the reaction Ir(CH2CHCH2)2(CH2CCH2)* → Ir(CH2CHCH2)2* + CH2CCH2* on Si-terminated IrSi(011) (axes b < a < c)
functional: optB88-vdW//rev-vdW-DF2
remark: this method puts whole depositions too far uphill
ΔE$_{rxn}$ (species adsorbed separately): 0.09 eV

transition state of the gas-phase protolysis Cu(acac)2 + HCl → Cu(acac)Cl + Hacac, doublet path; Hacac: acetylacetone (enol), acac: acetylacetonate
functional: ωB97X-D3(BJ)
bond-breaking Cu···O distance: 2.02 angstrom
Cu–O Mayer BO (bond being broken): 0.62
bond-breaking H···Cl distance: 1.99 angstrom
H–Cl Mayer BO (bond being broken): 0.23
bond-forming Cu···Cl distance: 2.43 angstrom
Mayer bond order of the incipient Cu···Cl bond: 0.50

Pt adatom on free-standing 1H-MoSe$_{2}$ monolayer with a Mo monovacancy
functional: rev-vdW-DF2 on r2SCAN+rVV10 geometries
remark: not checked against measurements; leaving the opening costs more
activation energy for penetration of the sheet from the site where it lands: 0.14 eV

RuAl [Pm$\bar{3}$m], Al_Ru antisite paired with an Ru interstitial, lowest-energy configuration found
functional: PBEsol + dilute-defect thermodynamics
remark: not checked against measurements; uses lower magnetic states in which it wasn't relaxed
effective defect formation energy E$_{f}$,eff from the local Arrhenius slope of concentration at 300 °C, stoichiometric compound: 5.56 eV
apparent activation energy of defect formation at 300 °C for a 0.2 at.% Al excess: 4.99 eV
apparent activation energy of defect formation at 300 °C for a 0.2 at.% Ru excess: 6.14 eV

β-Ga$_{2}$O$_{3}$, Pt$_{i}$ center, dopant-favourable growth limit, μ_Pt − μ_Pt(elemental) = 0 eV
functional: r2SCAN with HSE06 band edges
remark: a lower state may be missing; not checked against measurements
formation energy in the +2 charge state with the Fermi level at the valence band maximum: 0.04 eV
formation energy in the +1 charge state with the Fermi level at the valence band maximum: 2.53 eV
formation energy in the 0 charge state with the Fermi level at the valence band maximum: 4.87 eV
energy of defect formation with the Fermi level at the gap centre: 4.23 eV

rearranged form of amorphous SiO2 with F, one impact of a neutral 35 eV Ar atom, incident along the normal, aimed at a point 0.1 Å from the middle of the widest gap between the top atoms, on a line that passes 1.84 Å from F 0.5 Å below the top and 1.56 Å from O 1.2 Å below the top, slab at 0 K, depths below the host's highest atom, negative above it
functional: r2SCAN molecular dynamics
remark: one trajectory, not a mean; a learned potential made the glass
r(projectile–nearest atom) at t = 33 fs: 2.36 angstrom
r(projectile–nearest atom) at t = 38.9 fs: 2.05 angstrom
r(projectile–nearest atom) at t = 48.6 fs: 1.63 angstrom
r(projectile–nearest atom) at t = 76.9 fs: 2.34 angstrom
r(projectile–nearest atom) at t = 207.7 fs: 2.52 angstrom
r(projectile–nearest atom) at t = 318.2 fs: 2.48 angstrom

single oxygen vacancy near the interface between (100)-oriented orthorhombic Hf$_{0.5}$Zr$_{0.5}$O$_{2}$ and the amorphous SiO$_{2}$ beneath it, 5.0 Å into the amorphous SiO2 from interface 1, total charge 0, reaction: Si-Si + H2O → Si-OH + H-Si
functional: r2SCAN meta-GGA
remark: one path at one site in one model; may include a change elsewhere in the stack; the start differs between HSE06 and r2SCAN; not checked against measurements
forward reaction barrier: 1.26 eV

surface-bound Al(CH$_{3}$CH(CH$_{2}$)CH$_{3}$)3 on NiAl (110), Al/Ni-terminated
functional: rev-vdW-DF2
remark: this method missed its lab check on binding energies; some starts fell apart, so it may be short-lived
harmonic-oscillator adsorption free energy at 10 Pa, 200 °C: 0.19 eV
harmonic-oscillator adsorption free energy at 10 Pa, 300 °C: 0.49 eV
harmonic-oscillator adsorption free energy at 10 Pa, 400 °C: 0.78 eV